r2SCAN run on NdMn2Si2 (I4/mmm) finished: ρ = 5.80 g/cm^3, E_hull (compound itself excluded from the hull) = -82 meV per atom, total density of states (TDOS) at EF = 0.63 per eV per atom